DFT results

With r2SCAN+rVV10 shifted to the HSE06 gap, we obtain for monoclinic C₆H₁₄O₉ (space group C2/c) a photon energy hν at the 1 per micron onset of direct absorption of 7.07 eV, a computed blueshift of the absorption onset from the bandgap of 0.13 eV, a photon energy hν at the 10 per micron onset of direct absorption of 7.75 eV, a linear absorption coefficient (direct transitions, 589 nm) of 0.00 per μm and a η_max of an ideal 0.5 μm thick solar cell (direct transitions only) of 0.0 %.

Calculations on monoclinic C₇H₂BrCl₂N (space group P2₁/c) with r2SCAN+rVV10 shifted to the HSE06 gap yield a photon energy hν at the 1 per micron onset of direct absorption of 4.24 eV, a computed blueshift of the absorption onset from the bandgap of 0.00 eV, a photon energy hν at the 10 per micron onset of direct absorption of 4.26 eV, a linear absorption coefficient (direct transitions, 589 nm) of 0.00 per μm and a η_max of an ideal 0.5 μm thick solar cell (direct transitions only) of 0.0 %.

Calculations on KAgMnBr4 (space group P21/m) with r2SCAN+U+rVV10 shifted to the HSE06 gap yield a photon energy hν at the 1 per micron onset of direct absorption of 4.22 eV, a computed blueshift of the absorption onset from the bandgap of 0.34 eV, a photon energy hν at the 10 per micron onset of direct absorption of 5.07 eV, a linear absorption coefficient (direct transitions, 589 nm) of 0.00 per μm and a η_max of an ideal 0.5 μm thick solar cell (direct transitions only) of 0.0 %.

Calculations on cryolite-type Na₃CuF₆ (space group P2₁/c) with r2SCAN shifted to the HSE06 gap yield a photon energy hν at the 1 per micron onset of direct absorption of 4.49 eV, a computed blueshift of the absorption onset from the bandgap of 0.23 eV, a photon energy hν at the 10 per micron onset of direct absorption of 4.59 eV, a linear absorption coefficient (direct transitions, 589 nm) of 0.00 per μm and a η_max of an ideal 0.5 μm thick solar cell (direct transitions only) of 0.0 %.

Calculations on trigonal CsNaPaCl₆ (space group P-31c) with r2SCAN+rVV10 shifted to the HSE06 gap yield a photon energy hν at the 1 per micron onset of direct absorption of 4.93 eV, a computed blueshift of the absorption onset from the bandgap of 1.45 eV, a photon energy hν at the 10 per micron onset of direct absorption of 5.14 eV, a linear absorption coefficient (direct transitions, 589 nm) of 0.00 per μm and a η_max of an ideal 0.5 μm thick solar cell (direct transitions only) of 0.1 %.

Calculations on C15H14N2O6 (space group P-1) with r2SCAN+rVV10 shifted to the HSE06 gap yield a photon energy hν at the 1 per micron onset of direct absorption of 3.14 eV, a computed blueshift of the absorption onset from the bandgap of 0.12 eV, a photon energy hν at the 10 per micron onset of direct absorption of 3.90 eV, a linear absorption coefficient (direct transitions, 589 nm) of 0.00 per μm and a η_max of an ideal 0.5 μm thick solar cell (direct transitions only) of 2.3 %.

With r2SCAN+rVV10 shifted to the HSE06 gap, we obtain for orthorhombic La₂OSBr₂ (space group Pmc2₁) a photon energy hν at the 1 per micron onset of direct absorption of 3.67 eV, a computed blueshift of the absorption onset from the bandgap of 0.09 eV, a photon energy hν at the 10 per micron onset of direct absorption of 4.54 eV, a linear absorption coefficient (direct transitions, 589 nm) of 0.00 per μm and a η_max of an ideal 0.5 μm thick solar cell (direct transitions only) of 0.6 %.

With r2SCAN+rVV10 shifted to the HSE06 gap, we obtain for Mg2TeSe (space group Cm) a photon energy hν at the 1 per micron onset of direct absorption of 3.29 eV, a computed blueshift of the absorption onset from the bandgap of 0.27 eV, a photon energy hν at the 10 per micron onset of direct absorption of 4.42 eV, a linear absorption coefficient (direct transitions, 589 nm) of 0.00 per μm and a η_max of an ideal 0.5 μm thick solar cell (direct transitions only) of 2.6 %.

Calculations on CsTlNiF6 (space group Imma) with r2SCAN+U shifted to the HSE06 gap yield a photon energy hν at the 1 per micron onset of direct absorption of 3.58 eV, a computed blueshift of the absorption onset from the bandgap of 0.47 eV, a photon energy hν at the 10 per micron onset of direct absorption of 5.46 eV, a linear absorption coefficient (direct transitions, 589 nm) of 0.00 per μm and a η_max of an ideal 0.5 μm thick solar cell (direct transitions only) of 1.2 %.

Calculations on tetragonal CaLa₂Cu₂O₆ (space group I4/mmm) with r2SCAN shifted to the HSE06 gap yield a photon energy hν at the 1 per micron onset of direct absorption of 3.46 eV, a computed blueshift of the absorption onset from the bandgap of 0.53 eV, a photon energy hν at the 10 per micron onset of direct absorption of 3.47 eV, a linear absorption coefficient (direct transitions, 589 nm) of 0.00 per μm and a η_max of an ideal 0.5 μm thick solar cell (direct transitions only) of 1.2 %.

With r2SCAN+rVV10 shifted to the HSE06 gap, we obtain for monoclinic C₁₂H₁₄CoF₂N₂O₈ (space group C2/m) a photon energy hν at the 1 per micron onset of direct absorption of 4.20 eV, a computed blueshift of the absorption onset from the bandgap of 0.41 eV, a photon energy hν at the 10 per micron onset of direct absorption of 4.25 eV, a linear absorption coefficient (direct transitions, 589 nm) of 0.00 per μm and a η_max of an ideal 0.5 μm thick solar cell (direct transitions only) of 0.0 %.

With r2SCAN shifted to the HSE06 gap, we obtain for orthorhombic KNa₂AuO₂ (space group Pnnm) a photon energy hν at the 1 per micron onset of direct absorption of 3.79 eV, a computed blueshift of the absorption onset from the bandgap of 0.23 eV, a photon energy hν at the 10 per micron onset of direct absorption of 4.12 eV, a linear absorption coefficient (direct transitions, 589 nm) of 0.00 per μm and a η_max of an ideal 0.5 μm thick solar cell (direct transitions only) of 0.4 %.

Calculations on orthorhombic RbMg(NH)(NH₂) (space group Pnma) with r2SCAN+rVV10 shifted to the HSE06 gap yield a photon energy hν at the 1 per micron onset of direct absorption of 3.36 eV, a computed blueshift of the absorption onset from the bandgap of 0.18 eV, a photon energy hν at the 10 per micron onset of direct absorption of 5.33 eV, a linear absorption coefficient (direct transitions, 589 nm) of 0.00 per μm and a η_max of an ideal 0.5 μm thick solar cell (direct transitions only) of 2.0 %.

With r2SCAN shifted to the HSE06 gap, we obtain for NH4ScAs2O7 (space group P21/c) a photon energy hν at the 1 per micron onset of direct absorption of 6.45 eV, a computed blueshift of the absorption onset from the bandgap of 0.56 eV, a photon energy hν at the 10 per micron onset of direct absorption of 6.82 eV, a linear absorption coefficient (direct transitions, 589 nm) of 0.00 per μm and a η_max of an ideal 0.5 μm thick solar cell (direct transitions only) of 0.0 %.

With r2SCAN+rVV10 shifted to the HSE06 gap, we obtain for KCrO3(IO3) (space group P21/c) a photon energy hν at the 1 per micron onset of direct absorption of 4.17 eV, a computed blueshift of the absorption onset from the bandgap of 0.03 eV, a photon energy hν at the 10 per micron onset of direct absorption of 4.26 eV, a linear absorption coefficient (direct transitions, 589 nm) of 0.00 per μm and a η_max of an ideal 0.5 μm thick solar cell (direct transitions only) of 0.0 %.

Calculations on monoclinic CH₅N₇O₃ (space group C2/c) with r2SCAN+rVV10 shifted to the HSE06 gap yield a photon energy hν at the 1 per micron onset of direct absorption of 5.30 eV, a computed blueshift of the absorption onset from the bandgap of 0.16 eV, a photon energy hν at the 10 per micron onset of direct absorption of 5.61 eV, a linear absorption coefficient (direct transitions, 589 nm) of 0.00 per μm and a η_max of an ideal 0.5 μm thick solar cell (direct transitions only) of 0.0 %.

Calculations on rhombohedral Cs₂KMn₃Cl₉ (space group R3m) with r2SCAN+U+rVV10 shifted to the HSE06 gap yield a photon energy hν at the 1 per micron onset of direct absorption of 5.30 eV, a computed blueshift of the absorption onset from the bandgap of 0.00 eV, a photon energy hν at the 10 per micron onset of direct absorption of 6.05 eV, a linear absorption coefficient (direct transitions, 589 nm) of 0.00 per μm and a η_max of an ideal 0.5 μm thick solar cell (direct transitions only) of 0.0 %.

Calculations on C15H17N3 (space group P-1) with r2SCAN+rVV10 shifted to the HSE06 gap yield a photon energy hν at the 1 per micron onset of direct absorption of 3.60 eV, a computed blueshift of the absorption onset from the bandgap of 0.05 eV, a photon energy hν at the 10 per micron onset of direct absorption of 3.63 eV, a linear absorption coefficient (direct transitions, 589 nm) of 0.00 per μm and a η_max of an ideal 0.5 μm thick solar cell (direct transitions only) of 0.9 %.

With r2SCAN shifted to the HSE06 gap, we obtain for orthorhombic ordered Rb₀.₄Li₀.₆Cl (space group Immm) a photon energy hν at the 1 per micron onset of direct absorption of 6.28 eV, a computed blueshift of the absorption onset from the bandgap of 0.23 eV, a photon energy hν at the 10 per micron onset of direct absorption of 7.14 eV, a linear absorption coefficient (direct transitions, 589 nm) of 0.00 per μm and a η_max of an ideal 0.5 μm thick solar cell (direct transitions only) of 0.0 %.

Calculations on rhombohedral Ba₉Sc₂Si₆O₂₄ (space group R-3) with r2SCAN shifted to the HSE06 gap yield a photon energy hν at the 1 per micron onset of direct absorption of 6.46 eV, a computed blueshift of the absorption onset from the bandgap of 0.25 eV, a photon energy hν at the 10 per micron onset of direct absorption of 6.62 eV, a linear absorption coefficient (direct transitions, 589 nm) of 0.00 per μm and a η_max of an ideal 0.5 μm thick solar cell (direct transitions only) of 0.0 %.

With r2SCAN shifted to the HSE06 gap, we obtain for triclinic BaHg₂(BO₃)₂ (space group P-1) a photon energy hν at the 1 per micron onset of direct absorption of 3.54 eV, a computed blueshift of the absorption onset from the bandgap of 0.77 eV, a photon energy hν at the 10 per micron onset of direct absorption of 4.32 eV, a linear absorption coefficient (direct transitions, 589 nm) of 0.00 per μm and a η_max of an ideal 0.5 μm thick solar cell (direct transitions only) of 0.8 %.

With r2SCAN shifted to the HSE06 gap, we obtain for Ca10Al3Ti4Ta3Si10O50 (space group P-1) a photon energy hν at the 1 per micron onset of direct absorption of 4.86 eV, a computed blueshift of the absorption onset from the bandgap of 0.23 eV, a photon energy hν at the 10 per micron onset of direct absorption of 5.14 eV, a linear absorption coefficient (direct transitions, 589 nm) of 0.00 per μm and a η_max of an ideal 0.5 μm thick solar cell (direct transitions only) of 0.0 %.

Calculations on tetragonal K₂NpF₈ (space group I4/mmm) with r2SCAN shifted to the HSE06 gap yield a photon energy hν at the 1 per micron onset of direct absorption of 4.84 eV, a computed blueshift of the absorption onset from the bandgap of 1.55 eV, a photon energy hν at the 10 per micron onset of direct absorption of 4.96 eV, a linear absorption coefficient (direct transitions, 589 nm) of 0.00 per μm and a η_max of an ideal 0.5 μm thick solar cell (direct transitions only) of 0.1 %.

Calculations on monoclinic Ba₂MgCl₆ (space group P2₁/c) with r2SCAN+rVV10 shifted to the HSE06 gap yield a photon energy hν at the 1 per micron onset of direct absorption of 7.07 eV, a computed blueshift of the absorption onset from the bandgap of 0.08 eV, a photon energy hν at the 10 per micron onset of direct absorption of 7.33 eV, a linear absorption coefficient (direct transitions, 589 nm) of 0.00 per μm and a η_max of an ideal 0.5 μm thick solar cell (direct transitions only) of 0.0 %.